[LAK on r2SCAN geometries] amorphous In-Ga oxide (In:Ga = 1:5), O atom (neighbours Ga at 1.79 Å (which has 3 O), Ga at 2.07 Å (5 O), In at 2.13 Å (4 O); 2.61 Å from the defect) at an O vacancy with one H 3.9 Å away (charge 0; as H on metal; the missing O was bonded to 1 In and 2 Ga; the metals nearest to the vacant site are Ga at 1.8 Å, In at 1.8 Å, Ga at 2.3 Å, In at 3.3 Å and Ga at 3.5 Å) (remark: a learned potential made the glass; this form is never the stable one in HSE06): s-channel spin population in the atom's projector augmented-wave sphere = 0.003 electrons, on-site p spin magnetisation within the PAW radius = 0.070 electrons
[r2SCAN] amorphous gallium-zinc oxide (1:1 Ga:Zn), O atom (neighbours Ga at 1.87 Å (which has 5 O), Ga at 1.91 Å (3 O), Zn at 1.98 Å (4 O); 2.33 Å from the defect) at an O vacancy holding one H (charge 0; as H on metal; the missing O was bonded to 2 Ga and 2 Zn; nearest metals Ga at 1.7 Å, Ga at 1.9 Å, Zn at 2.2 Å, Zn at 2.4 Å and Zn at 3.5 Å) (remark: a learned potential made the glass; this form is never the stable one in HSE06): s-channel spin population in the atom's projector augmented-wave sphere = 0.005 electrons, on-site p spin magnetisation within the PAW radius = 0.052 electrons
[LAK on r2SCAN geometries] low-density amorphous InGaZnO4 (4.75 g/cm³), O atom (neighbours Ga at 1.85 Å (which has 4 O), In at 2.13 Å (6 O), In at 2.21 Å (4 O); 4.09 Å from the defect) at interstitial H (charge 0; as a hydroxyl; nearest metals Ga at 2.4 Å, Zn at 2.6 Å, In at 2.7 Å, Ga at 3.2 Å and Zn at 3.2 Å) (remark: a learned potential made the glass; it may ionize in a larger cell): s-channel spin population in the atom's projector augmented-wave sphere = 0.006 electrons, on-site p spin magnetisation within the PAW radius = 0.034 electrons
[r2SCAN] amorphous 1:3:6 indium-gallium-zinc oxide, Zn atom (neighbours O at 1.94, 1.97, 1.98, 2.16 and 2.37 Å; nearest metal Zn at 2.91 Å; 4.36 Å from the defect) at an O vacancy holding one H (charge 0; as H on metal; the missing O was bonded to 1 In, 1 Ga and 2 Zn; nearest metals Ga at 1.9 Å, Zn at 2.0 Å, Zn at 2.3 Å, In at 2.8 Å and Ga at 3.6 Å) (remark: a learned potential made the glass; it may ionize in a larger cell; this form is never the stable one in HSE06): s-channel spin population in the atom's projector augmented-wave sphere = 0.005 electrons, on-site p spin magnetisation within the PAW radius = 0.005 electrons, net spin of d character in the atom's projector augmented-wave sphere = 0.002 electrons
[LAK on r2SCAN geometries] amorphous gallium-zinc oxide (1:5 Ga:Zn), O atom (neighbours Ga at 1.82 Å (which has 4 O), Zn at 1.93 Å (3 O), Zn at 1.95 Å (4 O); 3.51 Å from the defect) at an O vacancy holding one H (charge 0; as H on metal; the missing O was bonded to 4 Zn; nearest metals Zn at 2.0 Å, Zn at 2.0 Å, Zn at 2.1 Å, Zn at 2.3 Å and Zn at 3.5 Å) (remark: a learned potential made the glass; it may ionize in a larger cell; this form is never the stable one in HSE06): s-channel spin population in the atom's projector augmented-wave sphere = 0.007 electrons, on-site p spin magnetisation within the PAW radius = 0.052 electrons
[HSE06 on r2SCAN geometries] amorphous indium-gallium oxide (1:2 In:Ga), In atom (neighbours O at 2.14, 2.14, 2.15, 2.21 and 2.29 Å; nearest metal Ga at 3.20 Å; 3.0 Å from the defect) at an O vacancy holding one H (charge 0; as H on metal; the missing O was bonded to 1 In and 2 Ga; nearest metals Ga at 1.7 Å, In at 2.1 Å, Ga at 2.4 Å, In at 3.0 Å and Ga at 3.6 Å) (remark: a learned potential made the glass; it may ionize in a larger cell; this form is never the stable one in HSE06): s-channel spin population in the atom's projector augmented-wave sphere = 0.024 electrons, on-site p spin magnetisation within the PAW radius = 0.013 electrons, net spin of d character in the atom's projector augmented-wave sphere = 0.005 electrons
[HSE06 on r2SCAN geometries] amorphous 1:1:2 indium-gallium-zinc oxide, H atom (neighbours Ga at 1.51 Å (which has 3 O), Zn at 2.15 Å (4 O); nearest O at 2.14 and 2.47 Å) at an O vacancy with one H 3.4 Å away (charge 0; as H on metal; the missing O was bonded to 2 Ga and 1 Zn; the metals nearest to the vacant site are Ga at 1.3 Å, Ga at 2.0 Å, Zn at 2.6 Å, Zn at 3.1 Å and Zn at 3.4 Å) (remark: a learned potential made the glass; this form is never the stable one in HSE06): s-channel spin population in the atom's projector augmented-wave sphere = 0.001 electrons
[LAK on r2SCAN geometries] amorphous 2:3:1 indium-gallium-zinc oxide, O atom (neighbours Ga at 1.82 Å (which has 4 O), Ga at 1.83 Å (3 O), In at 2.22 Å (6 O); 4.03 Å from the defect) at an O vacancy holding one H (charge 0; as H on metal; the missing O was bonded to 3 In; nearest metals In at 2.0 Å, In at 2.1 Å, Ga at 2.4 Å, In at 2.6 Å and Ga at 3.1 Å) (remark: a learned potential made the glass; it may ionize in a larger cell; this form is never the stable one in HSE06): s-channel spin population in the atom's projector augmented-wave sphere = 0.005 electrons, on-site p spin magnetisation within the PAW radius = 0.065 electrons